Computed values

- Sc2Rh5AgB2 in P4/mmm: r2SCAN meta-GGA volume 14.1 A^3/atom
- U2O3Cl4 in C2/m, #12: r2SCAN+rVV10 volume 22.7 A^3/atom